{"compound": "Pd4H3", "space_group": "Pm-3m", "method": "DFT (r2SCAN)", "net moment [μB per atom]": 0.00}
{"compound": "Ba4As2Te", "space_group": "P-4", "method": "r2SCAN+rVV10", "net moment [μB per atom]": 0.00}